Computed values

formula	system	functional	remark	result
Si(100)-(2×1), with one H on each dimer atom	reaction Si-H* + Ru(tmm)(CO)3 → Si-Ru(CO)3(tmm·H)* (Ru(tmm)(CO)3 = tricarbonyl(trimethylenemethane)ruthenium) at a full inhibitor layer of butylphosphonic acid (bound by BuPO3H2 + H* → PC4H10O3* + H2; 5.1 per nm²), less one molecule per cell,, 1.18 nm² cell, gas at 10 Pa	transition-state theory on r2SCAN+rVV10	not checked against measurements; a surface atom is drawn up, over an unknown barrier; from a constrained structure, not a true saddle; other bonds change too; the final products' energy is unknown; with estimated vibrations	log10 of the net rate per site in s⁻¹, ignoring competing reactions (150 °C) -65.7; log10 of the net rate per site in s⁻¹, ignoring competing reactions (250 °C) -53.0; log10 of the net rate per site in s⁻¹, ignoring competing reactions (350 °C) -44.3
amorphous Al2O3 with 7.2 OH per nm²	reaction [C4H9O3P]H* + Mo(NtBu)2(NMe2)2 → [C4H9O3P]Mo(NtBu)2(NMe2)* + HNMe2 (Mo(NtBu)2(NMe2)2 = bis(tert-butylimido)bis(dimethylamido)molybdenum) at a full inhibitor layer of butylphosphonic acid (bound by BuPO3H2 + OH* → PC4H10O3* + H2O; 5.4 per nm²), 1.11 nm² cell, gas at 10 Pa	transition-state theory on rev-vdW-DF2//r2SCAN+rVV10	not checked against measurements; one patch of a glass that a learned potential made; the reference layer relaxed to a lower form; the slab has a lower form; with estimated vibrations	log10 of the reaction probability per collision (250 °C) -12.3